DFT results

| formula | space group | system | theory | remark | critical defect concentration for a 10% drop in κL at 300 K [cm⁻³] | critical defect concentration for a 50% drop in κL at 300 K [cm⁻³] |
|---|---|---|---|---|---|---|
| 3C-SiC | F-43m | interstitial P, charge +5, no free-carrier scattering | r2SCAN + T-matrix and Boltzmann transport | this method missed its lab check on dopants that give free carriers; the defect's scattering is probably a little low; may not be converged in the phonon mesh | 5.4e+18 | 1.1e+20 |